* ordered Cd0.5Zn0.5Te (space group R3m, no. 160): DFT-r2SCAN energy difference ΔE with respect to the P-4m2 phase 8.76 meV per atom
* HfTiO4 (space group P21/c): PBEsol+U energy difference ΔE with respect to the P-4m2 phase -74.70 meV per atom
* HfZrO4 (space group I41/a): DFT-PBEsol energy difference ΔE with respect to the P-4m2 phase -0.54 meV per atom
* wolframite-type ScTaO4 (space group P2/c): RPBE (remark: doubtful: it includes the strain energy of another functional's geometry) energy difference ΔE with respect to the P-4m2 phase -184.4 meV per atom
* HfSnO4 (space group I41/a, no. 88): DFT-PBEsol (remark: doubtful: it includes the strain energy of another functional's geometry) energy difference ΔE with respect to the P-4m2 phase -21.08 meV per atom
* ordered Hf0.5Zr0.5S2 (space group I41/a, no. 88): DFT (LDA) (remark: doubtful: it includes the strain energy of another functional's geometry) energy difference ΔE with respect to the P-4m2 phase -7.82 meV per atom
* M'-type YTaO4: DFT-PBEsol energy difference ΔE with respect to the P-4m2 phase -201.5 meV per atom
* MgZnO2 (space group P3m1): rigid-ion Morse (force field) energy difference ΔE with respect to the P-4m2 phase -21.08 meV per atom